wurtzite GaN with Hf on 6.25% of the cation sites and compensating vacancies on 2.08% of the cation sites (stress-free, one quasi-random Ga44Hf3N48 cell) was studied in r2SCAN+rVV10, where its ρ equals 6.410 g/cm^3, its effective frequency of polar phonons polarised perpendicular to c equals 540 1/cm and its effective frequency of polar phonons polarised along c equals 505 1/cm.
A Ga atom (bonded to 4 O at 1.80 to 1.89 Å) (the higher in coupling of 2 such) in amorphous In-Ga-Zn-O (In:Ga:Zn = 1:3:6) (undefected host, quenched structure no. 2) was studied in HSE06 on r2SCAN geometries (remark: such values missed their lab check; a learned potential made the glass), where its NQCC C_Q for Ga-71 equals 23.6 MHz.
Within transition-state theory with Eckart tunneling on PW6B95-D3(BJ)//ωB97X-D3(BJ), WO2Cl2 + CH3 → WO2Cl + CH3Cl (abstraction, gas phase) (remark: not checked against measurements; strong spin-orbit coupling is left out) is found to have a common logarithm of the high-pressure limiting rate coefficient in cm³ molecule⁻¹ s⁻¹ at 100 °C of -21.0, a common logarithm of the high-pressure limiting rate coefficient in cm³ molecule⁻¹ s⁻¹ at 200 °C of -18.7, a common logarithm of the high-pressure limiting rate coefficient in cm³ molecule⁻¹ s⁻¹ at 300 °C of -17.4 and a common logarithm of the high-pressure limiting rate coefficient in cm³ molecule⁻¹ s⁻¹ at 400 °C of -16.6.
P on S's site in zinc-blende ZnS in F-43m (in its lowest form at each charge) was studied in r2SCAN (remark: one charge would lose its carrier to a band; not checked against measurements), where its donor level (+1/0) above E_v equals -0.17 eV, its ∂(ε(+1/0) − E_VBM)/∂P equals -97 meV/GPa and its d(E_C − E_T)/dp, +1/0 level equals 156 meV/GPa.